DFT results

BaSrBi2S5 (Cm), +2.4% shear strain between [100] and [010] by DD-r2SCANH → calculated band gap Eg 2.2 eV
Co2GaGe2 (P-3m1) by HSEsol → wavenumber of the lowest-lying optical phonon at the Brillouin zone centre (negative if imaginary) 143.2 1/cm
coesite (silica), under biaxial strain of -1.2% in the (100) plane by r2SCAN → E_strained − E_unstrained 2.327 meV/atom, direction-averaged in-plane stress σip (positive for tension) -2.744 GPa
GaN (gallium nitride) (P42/mnm) by PET-MAD-S 1.6 (machine-learned potential) → mean κ_lat (T = 300 K) 126.6 W/m·K, lattice thermal conductivity perpendicular to the c axis at 300 K 113.1 W/m·K, κL along the c axis at 300 K 153.6 W/m·K, Tr(κL)/3 at 300 K with zero isotopic mass variance 136.8 W/m·K [experiment: GaN (P63mc): thermal conductivity = 2 W/(cm K) (single crystal, 1e+18 carriers per cm³, in the basal plane, 298 K, n-type, laser flash), thermal conductivity = 200 W/(m K) (along c); GaN (wurtzite, P63mc): thermal conductivity = 2.3 W/(cm K)]
Cs2Rb2AuI2Cl (P2/m) by r2SCAN+D4 → volume 48 A^3/atom
AlB2As3 (I-4m2), at p = 7.5 GPa by Hartree-Fock → calculated direct band gap 7.237 eV
Cu2ZnI4 (I-42m), ε_[100] = -1%, uniaxial by PET-MAD-S 1.6 (machine-learned potential) → volume 31 A^3/atom
ordered InP0.5As0.5 (I-42d) by PBEsol → C44 38.64 GPa, Poisson's ratio from the Hill-averaged bulk and shear moduli 0.294, estimated Vickers hardness (empirical correlation) 4.367 GPa, isotropic aggregate VP 4.362 km/s, transverse sound velocity vt of the polycrystalline aggregate 2.356 km/s, elastic Debye temperature θD 261.8 K
half-Heusler NbRuSb by PET-OMat-S+D3(BJ) (machine-learned potential) → formation enthalpy -0.4 eV per atom
wolframite-type scandium tantalate (P2/c), ε_[100] = +2%, uniaxial by HSE06+BSE → lowest direct exciton binding energy 0.660 eV, lowest bright exciton energy 5.254 eV, BSE refractive index at 589 nm 2.269
Mg2Hg2SSe3 (P3m1), under biaxial strain of -1% in the (10-10) plane by PBEsol → E_strained − E_unstrained 1.093 meV/atom, direction-averaged in-plane stress σip (positive for tension) -0.652 GPa
Sb2O5 (antimony pentoxide) (Fdd2), under biaxial strain of +1% in the (001) plane by PBEsol → calculated direct band gap 1.306 eV